Calculated properties

According to PBEsol on r2SCAN+rVV10 geometries, TiO$_{2}$ in the anatase structure ((001)-oriented film under -0.5% biaxial strain, space group I41/amd, axes of the ideal anatase cell with a ≤ b) (remark: not checked against measurements) has a site-averaged aa component of the Ti Born effective charge tensor of 6.57 e, an average Born effective charge of Ti along the b axis of 6.57 e, an average Born effective charge of Ti along the c axis of 5.69 e, a site-averaged aa component of the O Born effective charge tensor of -3.28 e, an average Born effective charge of O along the b axis of -3.28 e and an average Born effective charge of O along the c axis of -2.85 e.